Calculated properties

Formula	Symmetry	Functional	Result
Ca2Bi	I4/mmm	HSE06	calculated VBM–CBM gap 0.46 eV
Ga3Cu4Hf	P4/mmm	r2SCAN	V/N 14.0 Å^3/atom